First-principles data

r2SCAN+rVV10 gives MgIn2S4 (space group R-3m) a calculated bandgap of 1.56 eV.
r²SCAN gives GaLaAs2 (space group Cmc2_1) a calculated bandgap of 0.78 eV.
HSE predicts that PbCs2Ge (space group Ibca) has a calculated bandgap of 1.05 eV.
r2SCAN+D4 gives Mo2W2P3Te2 (space group R3m) a calculated bandgap of 0.00 eV.
DD-r2SCANH predicts that BeP2 (beryllium diphosphide) (space group Pna2_1) has a calculated bandgap of 2.13 eV.
HSE predicts that Sn21Au21Pt4Sc25Sb4 (space group R3m) has a calculated bandgap of 0.41 eV.
r²SCAN predicts that FeErC (space group P4_2/mmc) (remark: 4f levels left out) has a calculated bandgap of 0.00 eV.
HSE predicts that V2Al4O11 (space group P-1) has a calculated bandgap of 3.79 eV.
HSE gives Na2AgPO4 (space group Pmn21) a calculated bandgap of 3.75 eV.
r2SCAN+U gives V3Bi5O15 (space group P1) a calculated bandgap of 2.79 eV.
HSE predicts that LiBa4Ge2ON5 (space group P-1) has a calculated bandgap of 3.06 eV.
r²SCAN gives V2GeC MAX phase a calculated bandgap of 0.00 eV. Experimentally, it has a band gap of 0 eV (MAX phase, a metal, no gap).
r²SCAN predicts that AlCdGe3Si3AsSe (space group R3m) has a calculated bandgap of 0.84 eV.
HSE gives GaMo4Se4S4 (space group F-43m) a calculated bandgap of 0.99 eV.
r2SCAN+U predicts that LiPtCrO4 (space group P4122) has a calculated bandgap of 2.23 eV.
r2SCAN0 predicts that Na4Hf3O7(O2) (space group P212121) has a calculated bandgap of 7.46 eV.
HSE predicts that Rb3CuO2F2 (space group Pmma) has a calculated bandgap of 3.08 eV.
HSE gives SnSiO4 (space group P-1) a calculated bandgap of 3.35 eV.
HSE gives Ba7ThB6O18 (space group R-3) a calculated bandgap of 5.93 eV.
G0W0 with spin-orbit coupling predicts that Ga2GeSe (space group P-4m2) has a calculated bandgap of 0.71 eV.
r²SCAN gives luberoite (Pt5Se4) a calculated bandgap of 0.00 eV.
HSE predicts that Sn4CaTe5 (space group R-3m) has a calculated bandgap of 0.57 eV.
r2SCAN+rVV10 predicts that BaV2O6 (barium metavanadate) (space group C2/m) has a calculated bandgap of 3.16 eV.
r2SCAN+rVV10 gives Ca2CdBi2 (space group Pm) (no spin) a calculated bandgap of 0.07 eV.